Calculated properties

With r²SCAN+rVV10, we obtain for KCaBr3(010) (space group Pnma) (terminated by Br over Ca, from the bulk band edges) an E_vac − E_CBM of 1.57 eV. Calculations on CsAuCl4(10-1) (space group C2/c) (terminated by Cl over Cl and CsAu, from the bulk band edges) with hybrid DFT (HSE06) yield an E_vac − E_CBM of 5.00 eV. Calculations on CaSn2O5(110) (space group P-1) (terminated by O over 2 O, from the bulk band edges) with DFT (r2SCAN) yield an E_vac − E_CBM of 4.49 eV. Calculations on the (110) surface of PdSeO4 (space group C2/c) (ending in half a plane of Pd over 2 O, from the bulk band edges) with hybrid DFT (HSE06) yield an E_vac − E_CBM of 4.66 eV. With hybrid DFT (HSE06), we obtain for Cs2KMoF6(111) (space group Fm-3m) (terminated by half a plane of K over Cs, from the bulk band edges) an E_vac − E_CBM of -1.30 eV. Calculations on 2H-NbS2(0001) (space group P6_3/mmc) (terminated by S over Nb, from the bulk band edges) with hybrid DFT (HSE06) yield an E_vac − E_CBM of 5.97 eV. With hybrid DFT (HSE06), we obtain for Rb2Pb(SeO4)2(0001) (space group R-3m) (terminated by Rb over 3 O, from the bulk band edges) an E_vac − E_CBM of 0.24 eV. Calculations on Sr3SiO5(112) (space group I4/mcm) (terminated by half a plane of Sr over O, from the bulk band edges) with hybrid DFT (HSE06) yield an E_vac − E_CBM of -2.22 eV. With hybrid DFT (HSE06), we obtain for CaTiO3(110) (space group Cmcm) (terminated by 2 O over O and Ca, from the bulk band edges) an E_vac − E_CBM of 3.49 eV. With DFT (r2SCAN), we obtain for MgHgZn2S4(110) (space group I-42m) (terminated by MgHgS2 over Zn2S2, from the bulk band edges) an E_vac − E_CBM of 4.13 eV. Calculations on Sr5Zr3F22(011) (space group P2_12_12) (terminated by 2 F over F and F, from the bulk band edges) with hybrid DFT (HSE06) yield an E_vac − E_CBM of 2.14 eV. Calculations on SrTa4O11(10-10) (space group P6_322) (terminated by 2 O over 2 O and 2 Ta, from the bulk band edges) with DFT (r2SCAN) yield an E_vac − E_CBM of 3.05 eV. Calculations on ordered Ga0.25Al0.75P(110) (space group P-43m) (terminated by Al2P2 over GaAlP2, from the bulk band edges) with hybrid DFT (HSE06) yield an E_vac − E_CBM of 3.76 eV. With DFT (r2SCAN), we obtain for K2Na(NH2)3(100) (space group P4_2/m) (terminated by half a plane of K over Na, from the bulk band edges) an E_vac − E_CBM of 0.65 eV. Calculations on Ag5SbS4(110) (space group Cmc2_1) (terminated by half a plane of Ag over half a plane of S, half a plane of S, half a plane of Ag and Ag, from the bulk band edges) with DFT (r2SCAN) yield an E_vac − E_CBM of 4.73 eV. With hybrid DFT (HSE06), we obtain for Nd2Te3(001) (space group Pnma) (terminated by half a plane of Nd over Te, from the bulk band edges) (remark: 4f levels left out) an E_vac − E_CBM of 4.11 eV. Calculations on Ba(SCN)2(100) (space group C2/c) (terminated by S over C, from the bulk band edges) with DFT (r2SCAN) yield an E_vac − E_CBM of 2.48 eV. Calculations on the (010) surface of ZnInGaO4 (space group Cmcm) (ending in 2 O over ZnGa, from the bulk band edges) with hybrid DFT (HSE06) yield an E_vac − E_CBM of 6.50 eV. With hybrid DFT (HSE06), we obtain for the (100) surface of HfS2 (space group P21/m) (ending in 2 S over Hf, from the bulk band edges) an E_vac − E_CBM of 4.52 eV. Calculations on 1T-GeI2(10-10) (terminated by I over Ge, from the bulk band edges) with r²SCAN+rVV10 yield an E_vac − E_CBM of 3.75 eV. With r²SCAN+rVV10, we obtain for Ga7Te10(01-12) (space group R32) (terminated by Ga over Ga and Te, from the bulk band edges) an E_vac − E_CBM of 3.97 eV. With hybrid DFT (HSE06), we obtain for a (10-10)-oriented surface of Y2O2(CN2) (space group P-3m1) (terminated by half a plane of CN2 over YO, from the bulk band edges) an E_vac − E_CBM of 1.33 eV. With hybrid DFT (HSE06), we obtain for the (001) surface of Rb2WO4 (space group C2/m) (ending in O over O and Rb, from the bulk band edges) an E_vac − E_CBM of 1.35 eV. With hybrid DFT (HSE06), we obtain for the (0001) surface of WMo2Se2S4 (space group P3m1) (ending in Se over Mo, Se, S and Mo, from the bulk band edges) an E_vac − E_CBM of 4.37 eV. With r²SCAN+rVV10, we obtain for a (010)-oriented surface of Au2(SeO3)2(SeO4) (space group Cmc2_1) (terminated by Au2Se2O4 over Se, from the bulk band edges) an E_vac − E_CBM of 6.11 eV. With DFT (r2SCAN), we obtain for ZnS(10-10) (space group P6_3mc) (terminated by Zn7S7 over Zn6S6, from the bulk band edges) an E_vac − E_CBM of 3.91 eV. Experiment gives ZnS (phase not stated) an electron affinity of 3.9 eV (300 K). With DFT (r2SCAN), we obtain for BiTiTaO6(10-12) (space group P-31c) (terminated by 2 O over 2 O and TiTa, from the bulk band edges) an E_vac − E_CBM of 4.11 eV. With hybrid DFT (HSE06), we obtain for BiSbS3(101) (space group Pnma) (terminated by S over S, from the bulk band edges) an E_vac − E_CBM of 4.77 eV. Calculations on the (10-11) surface of CuFeO3 (space group R-3) (ending in O over Cu, O and Fe, from the bulk band edges) with r²SCAN+U yield an E_vac − E_CBM of 5.78 eV. Calculations on PrY3S6(100) (space group P2_1/m) (terminated by S over Y and S, from the bulk band edges) with hybrid DFT (HSE06) (remark: 4f levels left out) yield an E_vac − E_CBM of 3.90 eV. With DFT (r2SCAN), we obtain for ordered Hg0.5Cd0.5O(11-1) (space group C2/m) (terminated by O over HgCd, from the bulk band edges) an E_vac − E_CBM of 4.57 eV. With hybrid DFT (HSE06), we obtain for Sr2RhO3(001) (space group Immm) (terminated by O over Sr, from the bulk band edges) an E_vac − E_CBM of 1.60 eV.